Calculated properties

α-OsP₄ | HSE06@PBE | calculated smallest direct gap: 1.750 eV [experiment: OsP4 (h, triclinic, P-1): band gap 0.6 eV (powder, 450 to 500 K, thermal gap, twice the resistivity activation energy, resistivity vs temperature)]
Ga₂In₂STe₃ in P3m1, -1.5% biaxial strain in the (0001) plane | r2SCAN+D4 | calculated smallest direct gap: 0.863 eV
MgSr₂Se₃ in Immm, on the lattice of Ca2MgSe3 | revM06 | calculated smallest direct gap: 4.944 eV | median photon energy of the optical transitions: 8.851 eV
Cl in P21/c | HSE12s | calculated smallest direct gap: 3.932 eV
ZnHgCd₄Te₆ in P3m1 | HSE06 | calculated smallest direct gap: 1.073 eV
AlHg₂AgSe₄ in I-42m | DD-r2SCANH+SOC | calculated smallest direct gap: 0.946 eV
Bi₄P₂S₃ in P-3m1 | HSE06+D3 | calculated smallest direct gap: 1.204 eV
Li₂RbF₃ in Immm | HISS | calculated smallest direct gap: 10.79 eV
Ga₂In₂S₂TeSe in Pm | PBEsol+D3(BJ) | calculated smallest direct gap: 1.249 eV
Al₂InAsSb₂ in P3m1 | HSE06 | calculated smallest direct gap: 0.418 eV
YLaO₃ in Imma | HSE06 | calculated smallest direct gap: 5.214 eV
BiPO₄ in Cmcm, at 4 GPa | HSE06 | calculated smallest direct gap: 5.543 eV
COTe in R3m | HSE06+D3 | calculated smallest direct gap: 4.148 eV
rocksalt NaBr in Fm-3m | HSE06 | calculated smallest direct gap: 5.341 eV [experiment: band gap 7.5 eV (NaCl structure)]
PtSnS₂Se₂ in C2/m, -0.8% uniaxial strain along [001] | PBE0 | calculated smallest direct gap: 2.378 eV
ZnHgSe₂ in Cm | evGW@r2SCAN | calculated smallest direct gap: 0.887 eV
SnGe₂Si₅ in R3m | HSEsol | calculated smallest direct gap: 0.859 eV
Cs₂Se in Fdd2 | EV93 | calculated smallest direct gap: 2.671 eV
Li₂RbP in R-3m | MN15-L | calculated smallest direct gap: 0.659 eV
Pb2InNbO6 in Fm-3m | HISS | calculated smallest direct gap: 4.307 eV
Y₂C₃N₆ in C2/m | WC | calculated smallest direct gap: 2.439 eV
Be₂SrPAs in I4mm | HSE06 | calculated smallest direct gap: 1.410 eV
InAgZn₂Te₄ in I-42m | DD-r2SCANH | calculated smallest direct gap: 1.634 eV
Cd₄ZnBeSe₆ in Cm, on the lattice of BeZnCd4S6 | HSE12s+SOC | calculated smallest direct gap: 2.451 eV
Ba₃OTe₂ in P-3m1 | AM05 | calculated smallest direct gap: 1.649 eV
MgSr₅O₆ in C2/m, +3% biaxial strain in the (100) plane | r²SCAN | calculated smallest direct gap: 3.895 eV
MgHgTe2 in P-4m2, on the lattice of CdHgTe2 | HSE06 | calculated smallest direct gap: 1.318 eV
HgNa₂Rb₂As₂ in R-3m, on the lattice of K2Na2HgAs2 | DD-r2SCANH | calculated smallest direct gap: 2.042 eV
Ga4GeP2Se in I-42m | MGGAC | calculated smallest direct gap: 2.085 eV
Ag₂BaSiS₂Te₂ in C2, +1.6% biaxial strain in the (001) plane | HSE06 | calculated smallest direct gap: 1.753 eV | E(ε) − E(0): 1.749 meV per atom | average in-plane stress (tensile positive): 0.616 GPa
ZnBa₂H₆ in P-3m1, -1.2% biaxial strain in the (0001) plane | LDA | calculated smallest direct gap: 1.422 eV
AlSe in C2/m | HSE06+D3(BJ) | calculated smallest direct gap: 2.856 eV